r²SCAN molecular dynamics run on Si(100)(2×1) with H–Si–Si–H dimers after taking up 0.8 × 10¹⁴ HCl/cm², recoil ejection of SiH2 from the surface, kick along the outward normal to the group SiH2 as a whole, which has 2 Si-Si bonds to the surface and whose Si lies 1.78 Å below the highest atom, 1.18 nm² cell at 0 K, one trajectory after a recoil of 6.438 eV finished: increase in potential energy at t = 220.36 fs = 5.51 eV
ωB97X-D3(BJ) run on gaseous TiH3, name: titanium trihydride finished: Ti Hirshfeld charge = 0.54 e, partial charge per H atom (Hirshfeld) = -0.18 e, Hirshfeld spin density on Ti = 1.05, Hirshfeld spin population per H atom = -0.02
RPBE run on Al2 Cu1 (I4/mcm), off-center Ar on the Cu site (remark: not checked against measurements; a host atom left its site as it relaxed) finished: formation energy relative to the most stable Ar site in the extreme Cu-rich limit, where a native defect has zero formation energy = 2.40 eV, formation energy relative to the most stable Ar site in the extreme Al-rich limit, where a native defect has zero formation energy = 1.26 eV, formation energy relative to the most stable Ar site, at the midpoint of the chemical potential range = 1.83 eV
DFT (r2SCAN) run on a-InGaZnO₄ cooled at a rate of 3 × 10¹² K/s, Ga atom (bonded to 5 O; 3.55 Å from the defect) at an O vacancy holding one H (charge -1; as H on metal; the missing O was bonded to 2 In, 1 Ga and 1 Zn; nearest metals Zn at 1.7 Å, Ga at 1.7 Å, In at 2.0 Å, In at 2.3 Å and Zn at 3.2 Å) (remark: not checked against measurements; a learned potential made the glass; it may ionize in a larger cell; metals trap two of the electrons, and in HSE06 such forms are almost never as stable as charge +1; without the cell's charged background, about 0.2 eV higher per unit of positive charge; with the core hole its sign may differ) finished: initial-state chemical shift of the Ga 1s binding energy from its mean in the defect-free film = 0.51 eV, initial-state ΔBE(Ga 1s) vs. the same atom without the defect = 0.20 eV